Compound, Space group, Case, Functional, Remark, Result, observed
1L-GaS/1L-HfS2, -, -, HSE06 with r²SCAN's spin-orbit shift, -, theoretical band gap E_g of the bottom layer 2.01 eV; theoretical band gap E_g of the top layer 3.30 eV, -
a-Lu0.7Al0.3O0.91N0.39/4H-SiC, -, -, r²SCAN with hybrid band edges, a learned potential made the glass; this method failed a lab check: barrier for electrons, electron tunneling barrier -0.0820 eV, -
I4/mcm W5Si3(110) on P41212 TeO2(110), -, -, r²SCAN+rVV10, this method failed a lab check: work of separation, interfacial work of separation 2.88 J m⁻², -
ZrC on Cd2SeTe (110), -, -, r²SCAN with HSE06 band edges, this method failed a lab check: a barrier's change between two contacts on one III–V crystal; this method failed a lab check: a barrier's change between two nitrides or other such compounds on Si or Ge, n-type SBH -0.259 eV; p-type SBH 1.36 eV, -
Co (110) [Fm-3m]/V2O5 (001) [P21/m], -, -, r²SCAN+rVV10 with HSE06 band edges, this method failed a lab check: a barrier's change between two metals on one substrate, n-type SBH 0.359 eV; p-type SBH 2.47 eV, -
ZnSnAs2 (110) [I-42d] with a SrF2 (110) [Fm-3m] overlayer, -, -, r²SCAN+rVV10, -, interfacial work of separation 0.654 J m⁻²; shortest interatomic distance across the interface 2.16 Å; interface dipole potential -1.95 eV, -
ZrSe2 (0001) [P-3m1] with an Ag2SeO4 (001) [Fddd] overlayer, -, -, r²SCAN+rVV10, -, interfacial work of separation 0.307 J m⁻²; shortest interatomic distance across the interface 2.93 Å; interface dipole potential 0.787 eV, -
CdS (10-10) [P63mc] grown on LiH (100) [Fm-3m], -, -, r²SCAN+rVV10 with HSE06 band edges, -, VBM of the film relative to the substrate 0.0158 eV; CBM of the film relative to the substrate -1.76 eV, -
Ho (0001) [P63/mmc] with an Os (0001) [P63/mmc] overlayer, -, -, r²SCAN+rVV10, -, interfacial work of separation 4.33 J m⁻²; shortest interatomic distance across the interface 2.65 Å; contact potential difference V_CPD 2.12 eV, -
MgGeN2 (100) [Pna21] with a TiH2 (101) [I4/mmm] overlayer, -, -, r²SCAN+rVV10, this method failed a lab check: work of separation, interfacial work of separation 2.37 J m⁻², -
I4/mcm Ta2B(001) on Fd-3m ZnGa2O4(100), -, -, r²SCAN+rVV10, -, shortest interatomic distance across the interface 2.03 Å; interface dipole potential -0.201 eV, -
W3TaC4, "P-6m2, No. 187", partner: Ni(001), r²SCAN, -, r2SCAN work of adhesion to Ni(001) 4.83 J m⁻², -
"Ag2GeS3 (110) [Cmc21] with a HfO2 (11-1) [P21/c] overlayer, coincidence cell 2", -, -, r²SCAN+rVV10, -, interfacial work of separation 0.959 J m⁻²; shortest interatomic distance across the interface 1.80 Å; interface dipole potential -0.520 eV, -
Ge2Sb2Te5 (0001) [P-3m1] with a WS2 (0001) [P63/mmc] overlayer, -, -, r²SCAN+rVV10, -, interfacial work of separation 0.275 J m⁻²; shortest interatomic distance across the interface 3.54 Å; interface dipole potential 0.0727 eV, -
LaMg3 (100) [Fm-3m] with a Mg (10-10) [P63/mmc] overlayer, -, -, r²SCAN+rVV10, -, interfacial work of separation 1.55 J m⁻²; shortest interatomic distance across the interface 2.88 Å; contact potential difference V_CPD 0.426 eV, -
"AlInP2 (100) [P-4m2] [zincblende (110)] with a MoS2 (0001) [P63/mmc] overlayer, coincidence cell 3", -, -, r²SCAN+rVV10, -, interfacial work of separation 0.279 J m⁻²; shortest interatomic distance across the interface 3.24 Å; interface dipole potential 0.0518 eV, -
Al (111) [Fm-3m] with a ZrC (100) [Fm-3m] overlayer, -, -, r²SCAN+rVV10, -, interfacial work of separation 2.15 J m⁻²; shortest interatomic distance across the interface 2.04 Å; contact potential difference V_CPD -0.0113 eV, -
"GaAs (110) [F-43m] grown on SrTiO3 (100) [Pm-3m], coincidence cell 3", -, -, r²SCAN+rVV10 with HSE06 band edges, -, VBM of the film relative to the substrate 2.32 eV; CBM of the film relative to the substrate 0.294 eV, "the interface of GaAs with SrTiO3: valence band offset = 2.5 eV (GaAs's edge is the higher, film, oxide grown by MBE, XPS), conduction band offset = 0.6 eV (in size, film, MBE oxide, XPS)"
InAs/In0.0625Al0.5625Ga0.375As0.375Sb0.625 interface grown on InP(001), -, -, HSE06 + spin-orbit coupling, -, CBM of the second layer relative to the first layer 1.21 eV; VBM of the first layer relative to the second layer -0.181 eV; theoretical band gap E_g of the first layer 0.319 eV; theoretical band gap E_g of the second layer 1.34 eV, -
Fm-3m CaF2(111) on I4/mmm Sr2TiO4(001), -, -, r²SCAN+rVV10, -, interfacial work of separation 0.462 J m⁻²; shortest interatomic distance across the interface 2.46 Å; interface dipole potential 0.874 eV, -
"ZnO (11-20) [P63mc] grown on GaP (110) [F-43m], coincidence cell 2", -, -, r²SCAN+rVV10 with HSE06 band edges, -, VBM of the film relative to the substrate -2.09 eV; CBM of the film relative to the substrate -1.78 eV, -
SrF2 (111) [Fm-3m] grown on K2PtCl6 (111) [Fm-3m], -, -, r²SCAN+rVV10 with HSE06 band edges, -, VBM of the film relative to the substrate -2.02 eV; CBM of the film relative to the substrate 4.13 eV, -
ZnS (110) [F-43m] with a FeRh (110) [Pm-3m] overlayer, -, -, r²SCAN+rVV10, -, shortest interatomic distance across the interface 2.35 Å; interface dipole potential 0.247 eV, -
Cu3TaSe4 (100) [P-43m] with a KMgF3 (100) [Pm-3m] overlayer, -, -, r²SCAN+rVV10, -, shortest interatomic distance across the interface 1.91 Å, -
D03 Fe3Si, -, -, r²SCAN, -, mass density 7.31 g/cm^3; energy relative to competing phases 15 meV/atom; cohesive energy per atom 4.87 eV per atom; DOS at E_F 0.69 per eV per atom, "density = 7.191 g/cm³ (single crystal, 293 K)"
CuGaSe2 (110) [I-42d] grown on CuInS2 (110) [I-42d], -, -, r²SCAN+rVV10 with HSE06 band edges, -, VBM of the film relative to the substrate 0.249 eV; CBM of the film relative to the substrate 0.425 eV, -
NaRhO2 (10-14) [R-3m] with an Au (100) [Fm-3m] overlayer, -, -, r²SCAN+rVV10, -, shortest interatomic distance across the interface 2.36 Å; interface dipole potential 1.31 eV, -
Fm-3m NiSi2(110) on F-43m BN(110), -, -, r²SCAN+rVV10, -, shortest interatomic distance across the interface 2.00 Å; interface dipole potential 0.288 eV, -
In0.3125Ga0.6875As/Al0.5Ga0.5As0.375Sb0.625 on In0.375Al0.625As(001), -, -, HSE06 + spin-orbit coupling, -, CBM of the second layer relative to the first layer 0.895 eV; VBM of the first layer relative to the second layer -0.359 eV; theoretical band gap E_g of the first layer 0.719 eV; theoretical band gap E_g of the second layer 1.25 eV, -
LiF (100) [Fm-3m] grown on Sc2S3 (111) [Fddd], -, -, r²SCAN+rVV10 with HSE06 band edges, -, VBM of the film relative to the substrate -4.34 eV; CBM of the film relative to the substrate 5.58 eV, -
W5Si3 (110) [I4/mcm] with a WN (0001) [P-6m2] overlayer, -, -, r²SCAN+rVV10, -, interfacial work of separation 6.26 J m⁻²; shortest interatomic distance across the interface 2.53 Å; contact potential difference V_CPD 0.671 eV, -
KCl (110) [Fm-3m] grown on K2Se (110) [Fm-3m], -, -, r²SCAN+rVV10 with HSE06 band edges, -, VBM of the film relative to the substrate -2.51 eV; CBM of the film relative to the substrate 1.12 eV, -